Simulation summary

Cu3Hf2Ni (space group No. 99) by DFT (r2SCAN) => volume-normalized absorption cross section of a small nanosphere in water (400–700 nm) 10 μm²/μm³, volume-normalized absorption cross section of a small nanosphere in water (700–1350 nm) 5.4 μm²/μm³
MgPt2 (space group Pnma) by DFT (r2SCAN) => volume-normalized absorption cross section of a small nanosphere in water (400–700 nm) 15 μm²/μm³, volume-normalized absorption cross section of a small nanosphere in water (700–1350 nm) 3.5 μm²/μm³
AlAuTe (space group No. 12) by r2SCAN+rVV10 => volume-normalized absorption cross section of a small nanosphere in water (400–700 nm) 8.2 μm²/μm³, volume-normalized absorption cross section of a small nanosphere in water (700–1350 nm) 1.8 μm²/μm³
TlFeOsO6 (space group P312) by r2SCAN+U => volume-normalized absorption cross section of a small nanosphere in water (400–700 nm) 14 μm²/μm³, volume-normalized absorption cross section of a small nanosphere in water (700–1350 nm) 6.4 μm²/μm³
Ni6RhW (space group No. 139) by DFT (r2SCAN) => volume-normalized absorption cross section of a small nanosphere in water (400–700 nm) 9.4 μm²/μm³, volume-normalized absorption cross section of a small nanosphere in water (700–1350 nm) 2.8 μm²/μm³
Mo2Ni9Zn (space group No. 123) by DFT (r2SCAN) => volume-normalized absorption cross section of a small nanosphere in water (400–700 nm) 8.9 μm²/μm³, volume-normalized absorption cross section of a small nanosphere in water (700–1350 nm) 2.4 μm²/μm³
Ba2Pt2In3 (space group C2/m) by DFT (r2SCAN) => volume-normalized absorption cross section of a small nanosphere in water (400–700 nm) 21 μm²/μm³, volume-normalized absorption cross section of a small nanosphere in water (700–1350 nm) 6.3 μm²/μm³
InSi2Te3Y6 (space group No. 12) by r2SCAN+rVV10 => volume-normalized absorption cross section of a small nanosphere in water (400–700 nm) 16 μm²/μm³, volume-normalized absorption cross section of a small nanosphere in water (700–1350 nm) 8.8 μm²/μm³
AlCaGePt2 (space group No. 129) by DFT (r2SCAN) => volume-normalized absorption cross section of a small nanosphere in water (400–700 nm) 31 μm²/μm³, volume-normalized absorption cross section of a small nanosphere in water (700–1350 nm) 5.6 μm²/μm³
FePd2Sc3 (space group No. 123) by DFT (r2SCAN) => volume-normalized absorption cross section of a small nanosphere in water (400–700 nm) 25 μm²/μm³, volume-normalized absorption cross section of a small nanosphere in water (700–1350 nm) 6.0 μm²/μm³
GaOSc3 (space group No. 12) by DFT (r2SCAN) => volume-normalized absorption cross section of a small nanosphere in water (400–700 nm) 20 μm²/μm³, volume-normalized absorption cross section of a small nanosphere in water (700–1350 nm) 6.3 μm²/μm³
B4Co5Sc2 (space group No. 69) by DFT (r2SCAN) => volume-normalized absorption cross section of a small nanosphere in water (400–700 nm) 17 μm²/μm³, volume-normalized absorption cross section of a small nanosphere in water (700–1350 nm) 4.7 μm²/μm³